First-principles data

Pt2NiAl [P4/mmm]; HSE06 hybrid DFT (remark: doubtful: the cell and its end members may not have kept one structure); alloy formation enthalpy from the P4/mmm parent compounds NiPt and AlPt -133.9 meV atom⁻¹